Q: What does HSE03 give for molybdenite (MoS2) (P63/mmc) (at a (0001) biaxial strain of +1%)?
A: The computed largest energy gap near the Fermi level is 1.122 eV and the computed electronic gap between occupied and empty levels is 1.122 eV.

Q: What does PBEsol+D3(BJ) give for the (11-20) facet of Al1 Ga1 In1 P3 (P3m1) (7.9 Å slab) (remark: doubtful: it includes the strain energy of another functional's geometry)?
A: The specific surface energy is 1.04 J/m^2.